Simulation summary

We ran B2GP-PLYP-D3(BJ)//ωB97X-D3(BJ) on the gas-phase dissociative ionization e⁻ + SbClBr2 → SbClBr⁺ + Br + 2 e⁻ (remark: not checked against measurements) and found that its thermochemical threshold at 0 K is 10.93 eV. When the electron-attachment-induced dissociation of C2H2 gas into the CH⁻ anion and neutral CH (parent molecule: acetylene) is calculated with B2GP-PLYP-D3(BJ)//ωB97X-D3(BJ) (remark: not checked against measurements), the thermochemical threshold at 0 K is 8.68 eV. We ran ωB97M-V//ωB97X-D3(BJ) on the gas-phase dissociative ionization e⁻ + SiCl2(NMe2)2 → SiCl2(NMe2)⁺ + NMe2 + 2 e⁻ (remark: not checked against measurements) and found that its thermochemical threshold at 0 K is 10.80 eV. We ran PBE0-D3(BJ)//ωB97X-D3(BJ) on F-atom loss on electron ionization of gaseous CHFI2 (products: CHI2⁺ + F + 2 e⁻) and found that its thermochemical threshold at 0 K is 12.14 eV. We ran CCSD(T)//ωB97X-D3(BJ) on the gas-phase dissociative ionization e⁻ + TiH2 → TiH + H⁺ + 2 e⁻ (remark: not checked against measurements) and found that its thermochemical threshold at 0 K is 16.39 eV. When the electron-attachment-induced cleavage of vapor-phase ZnCl(NC4H8) into neutral Zn(NC4H8) and the atomic chlorine anion (ligand: pyrrolidino) is calculated with r2SCAN-D4//ωB97X-D3(BJ) (remark: not checked against measurements), the thermochemical threshold at 0 K is 0.93 eV. We ran B2GP-PLYP-D3(BJ)//ωB97X-D3(BJ) on the gas-phase dissociative ionization e⁻ + ZrCpF → ZrCp⁺ + F + 2 e⁻ (remark: not checked against measurements) and found that its thermochemical threshold at 0 K is 12.36 eV. We ran r2SCAN-D4//ωB97X-D3(BJ) on the gas-phase dissociative ionization e⁻ + AsCl2(NEt2) → AsCl(NEt2) + Cl⁺ + 2 e⁻ (remark: not checked against measurements) and found that its thermochemical threshold at 0 K is 16.33 eV. When the gas-phase dissociative electron attachment e⁻ + InCpCl2 → InCpCl + Cl⁻ is calculated with PBE0-D3(BJ)//ωB97X-D3(BJ) (remark: not checked against measurements), the thermochemical threshold at 0 K is 0.08 eV. When the gas-phase dissociative ionization e⁻ + BMeI2 → BI2 + CH3⁺ + 2 e⁻ is calculated with B2GP-PLYP-D3(BJ)//ωB97X-D3(BJ) (remark: not checked against measurements), the thermochemical threshold at 0 K is 14.07 eV. We ran r2SCAN-D4//ωB97X-D3(BJ) on the gas-phase dissociative electron attachment e⁻ + BCl2(NHMe) → BCl(NHMe) + Cl⁻ (remark: not checked against measurements) and found that its thermochemical threshold at 0 K is 1.47 eV. When the dissociative attachment of a free electron to MoFCl5 (gas phase, products MoCl5⁻ and F) is calculated with r2SCAN-D4//ωB97X-D3(BJ) (remark: not checked against measurements), the thermochemical threshold at 0 K is -0.63 eV. We ran ωB97M-V//ωB97X-D3(BJ) on the dissociative attachment of a free electron to ZnClI (gas phase, products ZnCl⁻ and I) (remark: not checked against measurements) and found that its thermochemical threshold at 0 K is 1.04 eV. We ran r2SCAN-D4//ωB97X-D3(BJ) on the gas-phase dissociative electron attachment e⁻ + Sn(OH)(OiPr) → Sn(OiPr) + OH⁻ (remark: not checked against measurements) and found that its thermochemical threshold at 0 K is 2.42 eV. We ran PBE0-D3(BJ)//ωB97X-D3(BJ) on the gas-phase dissociative electron attachment e⁻ + GeCl2(NMe3) → GeCl(NMe3) + Cl⁻ (remark: not checked against measurements) and found that its thermochemical threshold at 0 K is 0.62 eV. When the gas-phase dissociative electron attachment e⁻ + Ti(allyl)Cl3 → TiCl3 + allyl⁻ is calculated with PBE0-D3(BJ)//ωB97X-D3(BJ) (remark: not checked against measurements), the thermochemical threshold at 0 K is 1.32 eV.